First-principles data

With DFT (r2SCAN), we obtain for AlLa2Mg (Fm-3m) a calculated band gap of 0.00 eV.

Calculations on Al3PtNb2 (R-3m) with hybrid DFT (HSE06) yield a calculated band gap of 0.00 eV.

Calculations on the (110) surface of Hf4ZrC2N3 (I4mm) (9.1 Å film) with DFT (PBEsol) yield a surface energy of 1.68 J/m2.

Calculations on Al3PdRh2Zr3 (10-10) (P-62m) (film thickness 18.5 Å) with DFT (PBEsol) yield a work function of 3.96 eV.

Calculations on substitutional Sn on the Ge site in Ba2GeP2 (P21/c) (1 out of 8) with hybrid DFT (HSE06) yield a substitution energy of 0.35 eV.

Calculations on an atomically thin sheet of ordered Hf0.75Ti0.25S0.5Se1.5 (C2/m) (1L) with HSE06+D3 yield a cleavage energy of 0.24 J/m2.

With hybrid DFT (HSE06), we obtain for neutral antisite Ga on the B sublattice (site 1 of 3) in GaBP2 (Pm) (24 atoms/cell) a calculated widest gap near the Fermi level of 1.127 eV and a calculated gap between filled and empty levels of 1.127 eV.

Calculations on the (100) surface of PbBrI (Pnma) (8.7 Å film) with PET-MAD-S 1.6+D3(BJ) (machine-learned potential) yield a surface energy of 0.22 J/m2.

Calculations on SnNb5 (100) (Cmmm) (film thickness 9.2 Å) with r2SCAN+SOC (remark: doubtful: it includes the strain energy of another functional's geometry) yield a surface energy of 2.09 J/m2.

Calculations on Ba3Ge4 (010) (Immm) (film thickness 12.4 Å) with optB88-vdW (remark: doubtful: it includes the strain energy of another functional's geometry) yield a surface energy of 0.84 J/m2.

With DFT (r2SCAN), we obtain for the (010) surface of Ga4N3As (Cm) (8.4 Å film) a surface energy of 0.60 J/m2.

With DFT (PBEsol), we obtain for CuAg7 (Cmmm) a density of states within about 0.2 eV of the Fermi level of 0.245 states/eV per atom.

Calculations on Sn4Mn4La3 (Immm) with HSEsol (remark: not the ground state) yield a density of states within about 0.4 eV of the Fermi level of 0.480 states/eV per atom, a spin polarisation near the Fermi level of -59.13 % and a largest spin moment on one atom of 4.402 μB.

With OFR2, we obtain for substitutional In on the Ta site (12-fold site) in Ta3B2 (P4/mbm) (1 out of 18) (remark: doubtful: it includes the strain energy of another functional's geometry) a substitution energy of 2.38 eV.

Calculations on ZrP2O7 (001) (Pnnm) (film thickness 10.9 Å) with HSE03 yield a calculated smallest direct gap of 4.090 eV.

With SOGGA, we obtain for WCoLaNaO6 (P21/m) a largest spin moment on one atom of 2.557 μB.